Simulation summary

orthorhombic hafnium zirconium nitride (Hf6Zr3N) (Cmc21) was studied in r2SCAN, where its shear modulus equals 67 GPa and its Young's modulus equals 169 GPa.